DFT results

With LDA, we obtain for MgHgS2 (P-4m2) a directionally averaged hole effective mass (harmonic mean) of 0.338 m_0.
With r2SCAN, we obtain for CaP<sub>2</sub>Zn<sub>2</sub> (P-3m1, #164) (+4.5% [11-20] uniaxial strain) an average transverse strain of -0.876 %.
Calculations on S<sub>4</sub>SnThTl<sub>2</sub> (P2/m, #10) with r2SCAN (remark: doubtful) yield a directionally averaged hole effective mass (harmonic mean) of 0.329 m_0.
Calculations on L12 CrPd3 (Pm-3m) with r2SCAN (remark: not the ground state) yield a ρ of 10.46 g/cc, an avg. NN distance r<sub>NN</sub> of 2.752 angstrom, a lattice parameter a of 3.892 angstrom and an avg. NN distance at the Pd site (12 neighbors) of 2.752 angstrom.